Calculated properties

We ran r2SCAN on Sr3Ga2Ge4 (C2/m) and found that its absorption of a small sphere in water (400 to 700 nm) is 9.7 μm²/μm³ and its absorption of a small sphere in water (700 to 1350 nm) is 9.2 μm²/μm³.
We ran r2SCAN on Hf2TiNi4Si4 (Immm) and found that its absorption of a small sphere in water (400 to 700 nm) is 14 μm²/μm³ and its absorption of a small sphere in water (700 to 1350 nm) is 4.6 μm²/μm³.
We ran r2SCAN on La₃IrAl₃Ge₂ (P-62m, no. 189) and found that its absorption of a small sphere in water (400 to 700 nm) is 10 μm²/μm³ and its absorption of a small sphere in water (700 to 1350 nm) is 3.0 μm²/μm³.
When Gd₂Rh₂Cd (Immm, no. 71) is calculated with r2SCAN, the absorption of a small sphere in water (400 to 700 nm) is 15 μm²/μm³ and the absorption of a small sphere in water (700 to 1350 nm) is 6.5 μm²/μm³.
When TaFeIr₂ (P4/mmm, no. 123) is calculated with r2SCAN, the absorption of a small sphere in water (400 to 700 nm) is 7.0 μm²/μm³ and the absorption of a small sphere in water (700 to 1350 nm) is 4.1 μm²/μm³.
When Ti₄Mo₂Si₅ (Ibam, no. 72) is calculated with r2SCAN, the absorption of a small sphere in water (400 to 700 nm) is 12 μm²/μm³ and the absorption of a small sphere in water (700 to 1350 nm) is 5.1 μm²/μm³.
When Ni2CuGe4 (R-3m) is calculated with r2SCAN, the absorption of a small sphere in water (400 to 700 nm) is 14 μm²/μm³ and the absorption of a small sphere in water (700 to 1350 nm) is 4.2 μm²/μm³.
We ran r2SCAN on Ba₂Au₃Al (Pmm2, no. 25) and found that its absorption of a small sphere in water (400 to 700 nm) is 30 μm²/μm³ and its absorption of a small sphere in water (700 to 1350 nm) is 9.4 μm²/μm³.
When ScZrSnC (P6₃mc, no. 186) is calculated with r2SCAN, the absorption of a small sphere in water (400 to 700 nm) is 15 μm²/μm³ and the absorption of a small sphere in water (700 to 1350 nm) is 5.3 μm²/μm³.
We ran r2SCAN on ordered SrGa₂.₅Al₁.₅ (P-4m2, no. 115) and found that its absorption of a small sphere in water (400 to 700 nm) is 9.5 μm²/μm³ and its absorption of a small sphere in water (700 to 1350 nm) is 4.6 μm²/μm³.
We ran r2SCAN on Mg₄PdSn₃ (P4/mmm, no. 123) and found that its absorption of a small sphere in water (400 to 700 nm) is 15 μm²/μm³ and its absorption of a small sphere in water (700 to 1350 nm) is 1.2 μm²/μm³.
We ran r2SCAN on TaNbFe (I4mm) and found that its absorption of a small sphere in water (400 to 700 nm) is 10 μm²/μm³ and its absorption of a small sphere in water (700 to 1350 nm) is 3.4 μm²/μm³.